ZrTaV₂Ge₂ (P4mm) / PET-OMAD-S (machine-learned potential) / elastic constant C11 193.2 GPa / elastic constant C12 196.4 GPa / elastic constant C13 101.0 GPa / elastic constant C33 315.9 GPa / elastic constant C44 81.19 GPa
Cs₄LiI₅ (R3̄m) / MACE-MPA-0 (machine-learned potential) / elastic constant C11 5.62 GPa / elastic constant C12 13.07 GPa / elastic constant C13 8.37 GPa / elastic constant C33 18.12 GPa / elastic constant C44 6.97 GPa
Sr₂HgP₂ (I4/mmm) / SOGGA / elastic constant C11 76.25 GPa / elastic constant C12 29.61 GPa / elastic constant C13 5.94 GPa / elastic constant C33 96.94 GPa / elastic constant C44 -1.48 GPa
SrPbN₂ (I4̄2d) / GGA-PBEsol (remark: doubtful: the cell is unstable against strain in DFT) / elastic constant C11 192.2 GPa / elastic constant C12 62.68 GPa / elastic constant C13 56.88 GPa / elastic constant C33 57.70 GPa / elastic constant C44 34.06 GPa
Au₄Sn₃ (I4/mmm) / PET-OMat-S (machine-learned potential) / elastic constant C11 65.19 GPa / elastic constant C12 56.65 GPa / elastic constant C13 40.36 GPa / elastic constant C33 49.78 GPa / elastic constant C44 -15.15 GPa
Al₅NAs₄ (R3m) / PET-OMAD-S (machine-learned potential) / elastic constant C11 85.69 GPa / elastic constant C12 95.29 GPa / elastic constant C13 45.38 GPa / elastic constant C33 168.9 GPa / elastic constant C44 30.15 GPa
NbTi₂Mo (Fm3̄m) / PET-MAD-S 1.6 (machine-learned potential) / elastic constant C11 124.7 GPa / elastic constant C12 134.5 GPa / elastic constant C44 9.13 GPa
AcAgOS (P4/nmm) / MACE-MPA-0+D3(BJ) (machine-learned potential) / elastic constant C11 161.6 GPa / elastic constant C12 54.09 GPa / elastic constant C13 61.80 GPa / elastic constant C33 98.92 GPa / elastic constant C44 41.26 GPa
Ti₈Mo₂NiPd (I4/mmm) / PET-OMat-S (machine-learned potential) (remark: doubtful: the cell is unstable against strain in DFT) / elastic constant C11 170.5 GPa / elastic constant C12 112.1 GPa / elastic constant C13 103.2 GPa / elastic constant C33 177.8 GPa / elastic constant C44 -75.14 GPa
NaAlS₂ (I4̄m2) / PET-MAD-S 1.6 (machine-learned potential) / elastic constant C11 130.1 GPa / elastic constant C12 0.21 GPa / elastic constant C13 17.43 GPa / elastic constant C33 94.73 GPa / elastic constant C44 -0.44 GPa
Zr₂CuAl₂ (P4/mbm) / GGA-PBEsol (remark: doubtful: the cell is unstable against strain in DFT) / elastic constant C11 -19.88 GPa / elastic constant C12 289.0 GPa / elastic constant C13 81.55 GPa / elastic constant C33 185.9 GPa / elastic constant C44 106.0 GPa
Ba₂SrWO₆ (R3̄) / GGA-PBEsol (remark: doubtful: the cell is unstable against strain in DFT) / elastic constant C11 139.1 GPa / elastic constant C12 128.2 GPa / elastic constant C13 78.33 GPa / elastic constant C33 158.8 GPa / elastic constant C44 -23.36 GPa
LaNbS₄ (I4₁/a) / MACE-MPA-0 (machine-learned potential) (remark: doubtful: the cell is unstable against strain in DFT) / elastic constant C11 92.95 GPa / elastic constant C12 52.32 GPa / elastic constant C13 46.03 GPa / elastic constant C33 87.80 GPa / elastic constant C44 9.94 GPa
RbIn2ClBr2 (I4/mmm) / PET-MAD-S 1.6 (machine-learned potential) / elastic constant C11 26.98 GPa / elastic constant C12 20.71 GPa / elastic constant C13 6.84 GPa / elastic constant C33 36.31 GPa / elastic constant C44 -1.66 GPa
BiSeO (I4/mmm) / HSE06 hybrid DFT / elastic constant C11 138.0 GPa / elastic constant C12 77.38 GPa / elastic constant C13 41.43 GPa / elastic constant C33 123.8 GPa / elastic constant C44 -1.36 GPa
AuPd4 (I4/mmm) / PET-MAD-S 1.6 (machine-learned potential) (remark: doubtful: the cell is unstable against strain in DFT) / elastic constant C11 142.0 GPa / elastic constant C12 174.7 GPa / elastic constant C13 148.3 GPa / elastic constant C33 197.7 GPa / elastic constant C44 74.63 GPa
Ba₂InBiO₆ (R3̄) / GGA-PBEsol (remark: doubtful: the cell is unstable against strain in DFT) / elastic constant C11 130.4 GPa / elastic constant C12 170.0 GPa / elastic constant C13 78.50 GPa / elastic constant C33 203.7 GPa / elastic constant C44 -7.68 GPa
YPbO₂Cl (I4mm) / SevenNet-l3i5 (machine-learned potential) / elastic constant C11 94.04 GPa / elastic constant C12 41.53 GPa / elastic constant C13 14.92 GPa / elastic constant C33 28.99 GPa / elastic constant C44 -0.53 GPa
Ru₂AgCu₅ (P4/mmm) / GGA-PBEsol (remark: doubtful: the cell is unstable against strain in DFT) / elastic constant C11 351.4 GPa / elastic constant C12 36.76 GPa / elastic constant C13 168.9 GPa / elastic constant C33 303.9 GPa / elastic constant C44 99.47 GPa
Na₂SeI₄ (I4/mmm) / SevenNet-0 (machine-learned potential) / elastic constant C11 30.23 GPa / elastic constant C12 9.32 GPa / elastic constant C13 3.63 GPa / elastic constant C33 23.29 GPa / elastic constant C44 -0.60 GPa
Sc₂PbS₄ (R3̄m) / rVV10 / elastic constant C11 54.97 GPa / elastic constant C12 24.50 GPa / elastic constant C13 18.14 GPa / elastic constant C33 33.31 GPa / elastic constant C44 -1.13 GPa
RbScIn₂Cl₆ (R3) / SevenNet-l3i5 (machine-learned potential) / elastic constant C11 14.13 GPa / elastic constant C12 11.15 GPa / elastic constant C13 3.09 GPa / elastic constant C33 6.35 GPa / elastic constant C44 3.74 GPa
AuBiF₄ (I4₁/amd) / vdW-DF / elastic constant C11 83.04 GPa / elastic constant C12 62.76 GPa / elastic constant C13 54.02 GPa / elastic constant C33 110.0 GPa / elastic constant C44 16.20 GPa
NaLiSe (R3̄m) / MACE-MPA-0 (machine-learned potential) / elastic constant C11 63.33 GPa / elastic constant C12 16.43 GPa / elastic constant C13 6.36 GPa / elastic constant C33 50.88 GPa / elastic constant C44 -1.63 GPa